Formula; Space group; Functional; net magnetization [μ_B/atom]
Ca3MgGe5O14; P321; r2SCAN; 0.00
monoclinic AlGa4SbP4; Cm; HSE06; 0.00
LaCoBe2; R-3m; r2SCAN+rVV10; 0.00
rhombohedral Na2CN; R3m; r2SCAN+rVV10; 0.00
rhombohedral CaSb2S4; R-3m; optB86b-vdW; 0.00
orthorhombic Pd3CaP; Aea2; r2SCAN; 0.00
rhombohedral NaCdN3O6; R3; r2SCAN; 0.00
hexagonal Cu4Zr3Si2; P-62m; r2SCAN; 0.00
monoclinic HgSrSeS; Cm; r2SCANh; 0.00
cubic Y2SiI; Fd-3m; r2SCAN; 0.00
orthorhombic PdLi3O2F; Pmmm; r2SCAN; 0.00
michenerite (PdBiTe); -; r2SCAN; 0.00
trigonal K3ICl4; P-3m1; r2SCAN; 0.00
AlSnF5; P4; r2SCAN; 0.00
orthorhombic PdNbSi; Pnma; r2SCAN+rVV10; 0.00
double perovskite BiKCs2F6; -; r2SCAN+rVV10; 0.00
tetragonal Li3B2; I4_1/amd; PBEsol; 0.00
tetragonal OsBaB; P4/nmm; r2SCAN; 0.00
gamma-vanadium dihydride; -; PBEsol; 0.00
orthorhombic HfCs2Se3; Cmcm; r2SCAN+rVV10; 0.00
cubic SnRh2Li; Fm-3m; PBEsol; 0.00
triclinic SnHg2F6; P-1; PBEsol; 0.00
orthorhombic SnSiO4; Cmcm; HSE06; 0.00
tetragonal Ga3Mg4Sr; P4/mmm; PBEsol; 0.00